Calculated properties

formula	space group	case	method	remark	CBM effective mass [m0]	expt.
anatase TiO2	I41/amd	-1% biaxial strain in the (110) plane	DFT-PBEsol	-	0.55	unstrained TiO2 (anatase, I41/amd): electron mass = 1 m_e (approximate)
cubic CdF2	-	-4.5% uniaxial deformation along [110]	WC	-	0.38	unstrained CdF2 (Fm-3m): electron mass = 0.4 m_e
In5GaTe2Se4	-	2D sheet, biaxially strained in plane by +1.5%	DFT-PBEsol	-	0.17	-
CdSnO3	R32	-	DFT-PBE	-	0.15	-
WO3	Cmcm	-	DFT (LDA)	-	0.36	WO3 (P21/c): electron mass = 0.9 m_e (298 K, approximate value)
6H-SiC	-	+1.6% (0001) biaxial strain	DFT-PBEsol	-	0.45	unstrained SiC (6H, P63mc): electron mass = 0.61 m_e
Ga2Al2AsSb3	R3m	-2.25% uniaxial strain along [0001], other dimensions held	mBJ	-	0.22	-
GeZnO2	P2_1/m	fixed SnZnO2 cell	rVV10	-	0.38	-
NaAgCl2	P-3m1	-	rSCAN	-	0.43	-
Sr2HfTiO6	Amm2	-	revPBE	doubtful	2.80	-
GaAlN2	Pmc21	-3% uniaxial strain along [010], other dimensions held	DFT-PBEsol	-	0.26	-
HfZrO4	R-3m	-	DFT-PBE	-	0.91	-